First-principles data

NiPtMo (space group Imm2), neutral antisite Pt on the Ni sublattice, pure-element reservoirs, 27-atom supercell by SevenNet-0 (machine-learned potential) → formation energy -0.1 eV
Ga5In2As7 (space group P1), neutral In monovacancy (site 2 of 2), pure-element reservoirs, 28-atom supercell by LDA (remark: doubtful: it includes the strain energy of another functional's geometry) → formation energy 3.7 eV
ZnMg2S3 (space group P-3m1), Au substitutional on Zn, 1/4 substitution by r²SCAN (remark: doubtful) → net spin moment of the cell 0.333 μB, largest spin moment on one atom 0.104 μB
HfSiO4 (space group F-43m), (110) surface, 8.8 Å film by PBE → surface energy 1.5 J/m²
Al6Ni3CoRu2 (space group Cmmm), neutral C in an interstitial position, pure-element reservoirs, 36-atom supercell by PBE → formation energy 2.6 eV
rock-salt AgCl(001) slab (space group Fm-3m), 10.9-Å-thick slab by r²SCAN (remark: doubtful: it includes the strain energy of another functional's geometry) → surface energy 0.2 J/m²
TiNaAsCl (space group R3m) by PET-MAD-S 1.6 (machine-learned potential) (remark: without LO-TO splitting) → highest zone-center phonon frequency 255 cm⁻¹
ordered ZrGe0.5Si1.5 (space group C2) by PBEsol → volume 17 Å³ per atom
TiMg2GeO6 (space group R3), Ta substitutional on Ti, 1/4 substitution by LDA → lattice constant a 5.012 Å, lattice constant c 13.63 Å, mean distance from the doped site to its 6 nearest neighbours 1.990 Å, change in volume per atom 1.714 %
Sn3In4Au4Sb (space group Pm) by PBEsol → volume 24 Å³ per atom
RhGe(100) slab (space group Pnma), 11.3-Å-thick slab by PBE (remark: doubtful: it includes the strain energy of another functional's geometry) → surface energy 1.9 J/m²
Ta4ZrC5(010) slab (space group Immm), 9.0-Å-thick slab by PBE → work function 3.4 eV [measured: Ta0.8Zr0.2C (alloy): work function 4.01 eV (polycrystal, 1800 K, effective work function for A = 120 A/cm2/K2, vacuum hot-pressed, thermionic emission)]
Mo2NbCN2 (space group P-6m2) by PBEsol → lattice constant a 2.894 Å, lattice constant c 8.438 Å
ordered GeSe0.5Te0.5 (space group Cm) by rSCAN → theoretical widest gap near the Fermi level 0.383 eV, theoretical gap between filled and empty levels 0.383 eV
SnCSi6 (space group R3m) by GFN1-xTB (tight binding) → volume 20 Å³ per atom
Fe3Al (space group Fm-3m), (110) surface, 6.0 Å film by PBEsol → net magnetic moment 1.7 μB per atom
hexagonal Ni2P, neutral Ni monovacancy (4-fold site), 27-atom supercell, Ni-rich conditions by LAK (remark: doubtful: it includes the strain energy of another functional's geometry) → formation energy 0.6 eV
ordered SnSi1.5Ge0.5C2 (space group P3m1) by LDA → density of states within about 0.2 eV of the Fermi level 0.108 states/eV per atom
HgCd5S6 (space group Pm), In substitutional on Cd (site 1 of 5), 1/10 substitution by r²SCAN → substitution energy 0.7 eV
Ge2SbAlSe5 (space group P3m1) by rev-vdW-DF2 → volume 23 Å³ per atom
B2AlP2As(11-20) slab (space group P3m1), 7.0-Å-thick slab by PET-OMat-S (machine-learned potential) → surface energy 0.9 J/m²
PdSe2 (space group Pa-3), As substituting for Se, 1 in 16 by PBE → lattice constant a 6.259 Å, mean distance from the doped site to its 4 nearest neighbours 2.543 Å, change in volume per atom -0.513 %
ordered InSe0.5S0.5 (space group P-3m1), ultrathin sheet, 3L by HSE06 (remark: doubtful) → ionization potential 6.1 eV
Pt3Gd(111) slab (space group Pm-3m), 11.8-Å-thick slab by r²SCAN → net magnetic moment 1.8 μB per atom
YSc2InN4 (space group I-4m2), (100) surface, 9.3 Å film by revTPSS → ionization potential 3.6 eV
ordered In0.5Ga0.5S0.5Te0.5 (space group Pmn21) by HSE06@PBE (remark: doubtful: the k-points may have missed a band edge, or a crossing of bands) → theoretical band gap 1.1 eV
alpha-FeBiO3 by LDA → largest spin moment on one atom 3.867 μB [measured: ordered moment 3.75 μB (R3c, for Fe)]
ordered Ga0.5Al0.5N (space group R-3m), neutral Al monovacancy, supercell of 32 atoms by PBEsol (remark: doubtful: the moment doesn't fit the electron count, so bands are partly filled on this k-mesh) → net spin moment of the cell 0.830 μB, largest spin moment on one atom 0.083 μB
GaLiSe2 (space group R3m), neutral Se interstitial, pure-element reservoirs, 28-atom supercell by PBE → formation energy 1.1 eV
ordered Cs0.5Rb0.5I (space group R-3m), neutral I monovacancy, supercell of 28 atoms by PBE (remark: doubtful: the moment doesn't fit the electron count, so bands are partly filled on this k-mesh) → theoretical widest gap near the Fermi level 3.217 eV, theoretical gap between filled and empty levels 0.000 eV
VMgPO6 (space group Cm) by LDA → mean electronic relative permittivity 3.615, long-wavelength refractive index (mean over directions) 1.901
PtSSe (space group P-3m1), neutral S interstitial, 24-atom cell by PBE+D3(BJ) → largest shift of a host atom 0.729 Å